Calculated properties

1. KC2O4N5·2H2O (P1): r²SCAN+rVV10 G 5.8 GPa, modulus of elasticity in tension 15.8 GPa, Poisson ratio 0.36, volumetric mass density 1.96 g/cm³, inverse volume compressibility 15.3 GPa, A^U 11